Simulation summary

Experimentally, GaF3 (R-3c) has a density of 4.47 g/cm³ (rhombohedral). According to DFT (r2SCAN), α-GaF3 has a crystallographic density D_x of 4.53 g/cc and a decomposition energy (negative if stable) of -1016 meV per atom.